{"formula": "Y3PtCd2", "sg": "P-3m1", "xc": "DFT-r2SCAN", "formation energy from the elements [eV/atom]": -0.69}
{"formula": "C20H8Br2Mn2O8S2", "sg": "P-1", "xc": "DFT-r2SCAN", "remark": "doubtful: it includes the strain energy of another functional's geometry", "formation energy from the elements [eV/atom]": -0.37}
{"formula": "C16H22Br6F2N2Sn", "sg": "P-1", "xc": "r2SCAN+rVV10", "formation energy from the elements [eV/atom]": -0.37}
{"formula": "Li2C2N2TeSe", "sg": "P3m1", "xc": "MACE-MPA-0 (machine-learned potential)", "formation energy from the elements [eV/atom]": -0.24}
{"formula": "CdAlF5", "sg": "Immm", "xc": "TM", "formation energy from the elements [eV/atom]": -3.03}
{"formula": "HfCrAu6", "sg": "P4/mmm", "xc": "r2SCAN-L", "remark": "not the ground state", "formation energy from the elements [eV/atom]": -0.09}
{"formula": "Hg2Pt2Ga", "sg": "Immm", "xc": "PET-OMat-S (machine-learned potential)", "formation energy from the elements [eV/atom]": -0.20}
{"formula": "Rb2InBiI6", "sg": "R3", "xc": "MACE-MPA-0 (machine-learned potential)", "formation energy from the elements [eV/atom]": -1.06}